Computed values

When SnTi4C2S (P-6m2) is calculated with r2SCAN, the average volume per atom is 14 A^3/atom.